With HSE06 hybrid DFT, we obtain for K3InO3 (P-1) a computed minimum direct band gap of 3.40 eV and a computed fundamental gap including spin–orbit effects of 3.40 eV.